Calculated properties

V_O defect in amorphous In-Ga oxide, In/Ga = 1/5, mean over sites, Fermi level at the conduction band minimum, against ½O2 by DD-PBE0 (remark: a learned potential made the glass; not checked against measurements) => formation energy of the defect in the +2 charge state 5.31 eV, formation energy of the defect in the 0 charge state 3.95 eV
diamond-cubic Ge (Fd-3m), interstitial H next to interstitial O, at the measured lattice, charge +1, C2 symmetry, local vibrational mode: the 2nd highest of 5, a bend or wag of H across its bond to O by r2SCAN => H→D isotope shift of the defect's harmonic vibrational frequency -283.4 cm⁻¹, harmonic H/D frequency ratio with the defect's H replaced by D 1.343, harmonic wavenumber shift Δν on substituting ¹⁸O for ¹⁶O at the defect's oxygen site -3.8 cm⁻¹
amorphous Si3N4 with 4.3 NH2 and 4.3 NH per nm², reaction Ru(tmm)(CO)3 → Ru(tmm)(CO)2* + CO (Ru(tmm)(CO)3 = tricarbonyl(trimethylenemethane)ruthenium) at a full inhibitor layer of 1,2,4-triazole (bound by triazole + NH2* → C2H2N3* + NH3; 3.4 per nm²), less one molecule per cell,, 1.16 nm² cell by optB88-vdW//r2SCAN+rVV10 (remark: not checked against measurements; its edge-sharing tetrahedra may be unusually reactive; one patch of a glass that a learned potential made; the slab has a lower form) => apparent activation energy relative to the separated reactants 0.95 eV, activation barrier relative to the adsorbed state 1.91 eV, change in transition-state energy on inhibition, inhibited minus uninhibited, most favourable site on each surface 0.24 eV, energy of the adsorbed products relative to the separated reactants 0.29 eV, E(separated products) − E(separated reactants) 0.59 eV
HfCp(NMe2)3 adsorbed on fluorinated monoclinic HfO2(-111), with 18.3 F per nm², coverage 0.76 per nm², intact by r2SCAN+rVV10 (remark: not checked against measurements; the surface is metastable, as it has a lower form; a bond of the surface opens) => binding energy to the surface (negative if bound) -1.85 eV
clean NiSi(010) (Pnma setting, b the shortest axis), C atom (bonded to 3 H and C; one of 2 alike) of intact adsorbed acetone, coverage 0.89 per nm² by RPBE ΔSCF on r2SCAN+rVV10 geometries (remark: not checked against measurements; the thin slab distorts; the surface is metastable, as it has a lower form) => core-level C 1s binding-energy shift (relative to C bonded to 3 H and C in gaseous acetone, after adding the adsorbate-free surface's work function) -2.25 eV
H-modified Mo(110) (4.8 H nm⁻² added to the bare surface), recoil ejection of H from the surface, kick along the outward normal to the H atom, which has 3 H-Mo bonds to the surface and is outermost, 0.84 nm² cell at 0 K, one trajectory after a recoil of 3.246 eV by r2SCAN molecular dynamics => maximum restoring force on the H atom 1.97 eV/Å, upward shift of the hydrogen atom where the force is largest 0.98 Å, θ_exit (from the surface normal, as the H comes clear) 6 degrees, surface-parallel component of the H kinetic energy at escape 0.00 eV, Ek(slab) when the H gets clear of the surface 0.01 eV, maximum atomic displacement in the slab as the H atom clears the surface 0.02 Å
HfZrO4 (HZO) (Cmmm), carbon substitutional on hafnium, in the growth that favours it most, with chemical potentials relative to the elements of -1.89 eV for C and -9.21 eV for Hf by r2SCAN with HSE06 band edges (remark: the host itself is unstable; the chemical potentials are unsure; not checked against measurements) => formation energy at the VBM for charge state +4 -0.41 eV, formation energy at the VBM for charge state +3 0.57 eV, formation energy at the VBM for charge state +2 2.06 eV, formation energy at the VBM for charge state 0 2.59 eV, formation energy at the VBM for charge state -1 7.34 eV, formation energy at the VBM for charge state -2 10.79 eV
the second intermediate in the aqueous cleavage of the Ge-Ge bond of Ge(GeH3)(OH)2-GeH3 (a cluster model of germanium) by HF with H3O⁺, 3 further explicit waters, etchant at 1 mol/L, its parts already together, associative path; at this point: with the bond broken and a new group on the center by ωB97M-V/SMD//B3LYP-D4 => partial charge on the central Ge from IAO population analysis 1.39 e, q_IAO(leaving Ge) -0.34 e, Wiberg bond index of the newly formed Ge–F bond 0.59
RuSi (ruthenium monosilicide) (Pm-3m), interstitial chlorine atom by r2SCAN (remark: not checked against measurements; may not be converged with the cell's size) => formation energy above that of the most favorable Cl site, at the Ru-rich extreme where the formation energy of a native defect falls to zero 4.79 eV, formation energy above that of the most favorable Cl site, at the Si-rich extreme where the formation energy of a native defect falls to zero 4.47 eV, ΔEf relative to the most stable Cl site (midpoint chemical potentials) 4.42 eV
a-InGaZnO (In:Ga:Zn = 1:4:1), In atom (bonded to 5 O at 2.02 to 2.56 Å), defect-free, quenched sample 1 by r2SCAN (remark: such values missed their lab check, which had only other elements; a learned potential made the glass) => ¹¹⁵In NMR quadrupolar coupling parameter C_Q 290 MHz, quadrupolar asymmetry parameter ηQ 0.05
CF3⁻ formation from gaseous Mg(CF3)Cl by electron-induced ion-pair dissociation, leaving MgCl⁺ by CCSD(T)//ωB97X-D3(BJ) (remark: not checked against measurements) => Eth (thermochemical, 0 K) 8.77 eV
the reaction Al(CH3CH(CH2)CH3)3I* → Al(CH3CH(CH2)CH3)3* + I* on Al-terminated Al3Ti(110) by RPBE//rev-vdW-DF2 (remark: no saddle was found on the path; the top lies below the separated reactants or products) => barrier along the proposed path, relative to the adsorbed reactant 0.15 eV
fcc Cu(111) / bcc Mo(001) junction, listed from the bottom up, matched at 9:5 surface cells, strained by up to 1.1%, each crystal's close-packed rows turned from the last one's by 16° by RPBE (remark: the same calculation in r2SCAN missed its lab check; an idealized interface) => Wa for Mo over Cu 2.63 J/m^2
a-InGaZnO (In:Ga:Zn = 1:2:1), O atom (of a hydroxyl; neighbours Ga at 1.88 Å (which has 4 O), Ga at 2.04 Å (5 O); H at 0.966 Å; 0.97 Å from the defect) at interstitial H (charge -1; as a hydroxyl; nearest metals Ga at 2.5 Å, Ga at 2.6 Å, Ga at 2.9 Å, Ga at 3.0 Å and Zn at 3.2 Å) by LAK ΔSCF on r2SCAN geometries (remark: a learned potential made the glass; metals trap two of the electrons, and in HSE06 such forms are almost never as stable as charge +1; without the cell's charged background, about 0.2 eV higher per unit of positive charge) => EB(O 1s) − ⟨EB(O 1s, defect-free film)⟩ 1.88 eV
rutile titanium dioxide (P4_2/mnm), interstitial fluorine atom by r2SCAN with HSE06 band edges (remark: a lower state may be missing) => lowest stable charge state -1 e
TaH2F + F channel of gas-phase TaH2F2 dissociation by B2GP-PLYP-D3(BJ)//ωB97X-D3(BJ) (remark: not checked against measurements) => bond strength (BDE, 0 K) 6.69 eV
gaseous InH3(AsH3), name: (arsine)trihydridoindium by PBE0-D3(BJ)//ωB97X-D3(BJ) (remark: not checked against measurements) => VIE 9.63 eV, adiabatic ionization potential (cation consists of loosely bound fragments) 7.33 eV, electron affinity E(optimized neutral) − E(optimized anion) 0.42 eV, VDE (anion) 1.36 eV
GaO⁻ + O dissociation channel of electron attachment to an isolated GaO2 molecule by ωB97M-V//ωB97X-D3(BJ) (remark: not checked against measurements) => Eth (thermochemical, 0 K) 0.43 eV
two H at a single O vacancy site in amorphous In Ga oxide with In and Ga in the atomic ratio 2:1 by r2SCAN (remark: a learned potential made the glass; not checked against measurements; only 4 of 8 sites gave a value; in r2SCAN it would probably ionise first at some sites) => site-to-site variation (1σ) in the lowest single-hop activation barrier for 2 metal–H → metal–H + hydroxyl with net charge 0 0.30 eV
P42/nmc-phase Hf0.5Zr0.5O2 whose cation sites are 3.12% Sr and whose O sites are 1.56% vacant, the vacancies compensating the dopant, clamped to the polar phase's (111) plane at -2% biaxial strain, in its own lowest orientation, one quasi-random Zr16Hf15SrO63 cell by HSE06 on r2SCAN+rVV10 geometries (remark: not checked against measurements; the tetragonal cell is distorted, and is tetragonal only on average) => calculated band-gap energy (counting any defect levels) 5.5 eV
Zn-doped InAs (F-43m, 6.25% of In sites substituted, 1.1×10²¹ cm⁻³), periodic array of neutral dopants, at the undoped r2SCAN+rVV10 lattice, no spin-orbit coupling by LAK on r2SCAN geometries (remark: not checked against measurements) => Fermi velocity relative to that of the undoped band, corrected for supercell zone folding 0.99, unfolded-band spectral weight at kF 95 %, proportion of the band's wavefunction weight on Zn sites at E = EF 3.3 %, projected weight of the undoped band on the atom to be replaced, at the Fermi surface 1.8 %
BN (boron nitride) (P6_3/mmc), (0001) surface plane, layered hexagonal structure, 19.6 Å slab, relaxed in the 1×1 cell, cut between atomic planes 3.26 Å apart, with B and N outermost on both sides, for the outermost N atom by r2SCAN+rVV10 => atomic displacement along the outward surface normal from the bulk-truncated position 0.03 Å, lateral displacement relative to the bulk-terminated position 0.00 Å, Bader charge -2.27 e, shortest N-B interatomic distance 1.443 Å
tetragonal (P42/nmc) HfO2 with Sc on 6.25% of the cation sites and compensating vacancies on 1.56% of the O sites, clamped to the polar phase's (001) plane at -3% biaxial strain, in its own lowest orientation, one quasi-random Hf30Sc2O63 cell by LDA (remark: the same calculation in r2SCAN+rVV10 missed its lab check) => orientationally averaged static dielectric constant, clamped cell 37.1, out-of-plane static dielectric constant at fixed strain, with the fourfold axis along the film normal 18.8, lowest eigenvalue of the clamped static dielectric tensor 18.8, middle principal static relative permittivity at fixed strain 42.2, largest principal static εr at constant strain 50.4
CsCl-type ScCu, r2SCAN structure by LAK => Sharvin conductance per unit area through the (001) plane 0.760 ×10¹⁵ S/m², Sharvin conductance per unit area through the (110) plane 0.854 ×10¹⁵ S/m², Sharvin conductance per unit area through the (111) plane 0.893 ×10¹⁵ S/m²